r2SCAN+rVV10 gives the (211) face of ScZr₂Si₂ (scandium zirconium silicide) in P4/mbm a surface energy per unit area of 2.01 J/m².
GGA-PBEsol gives intermetallic LaIr₂Ga₂ in P4/nmm (face: (0 0 1)) an average surface energy of the equilibrium crystal shape of 1.45 J/m², a relative area of the most exposed facet family in the Wulff construction of 49 %, an ECS flatness of 1, an elongation of the equilibrium morphology of 1.03, a sphericity of the equilibrium crystal shape of 0.95 and a formation energy of a 5 nm nanoparticle of -0.494 eV atom⁻¹.
r2SCAN meta-GGA gives Ni31Si12 in P321 a shear modulus G of 76 GPa and an E-modulus of 204 GPa. Measurements on Ni31Si12 (P321) find a Young's modulus of 177 GPa (average in polycrystalline thin film).
r2SCAN meta-GGA gives intermetallic NbCoRu in P6₃/mmc a shear modulus G of 109 GPa and an E-modulus of 285 GPa.